Calculated properties

1. SnH(NH2)⁻ formation by electron attachment to gas-phase SnH2(NH2) with loss of a neutral hydrogen atom: r2SCAN-D4//ωB97X-D3(BJ) (remark: not checked against measurements) Eth (thermochemical, 0 K) 0.96 eV
2. the gas-phase dissociative ionization e⁻ + TiBr3 → TiBr2 + Br⁺ + 2 e⁻: B2GP-PLYP-D3(BJ)//ωB97X-D3(BJ) (remark: not checked against measurements) Eth (thermochemical, 0 K) 15.48 eV
3. gas-phase dissociative electron attachment e⁻ + HfEtCl → HfEt + Cl⁻: ωB97M-V//ωB97X-D3(BJ) (remark: not checked against measurements; the spin-orbit correction may lower a closed shell slightly too much) Eth (thermochemical, 0 K) 1.68 eV
4. gas-phase dissociative electron attachment e⁻ + SnH2(NMe2)2 → SnH2(NMe2)⁻ + NMe2: r2SCAN-D4//ωB97X-D3(BJ) (remark: not checked against measurements) Eth (thermochemical, 0 K) 0.33 eV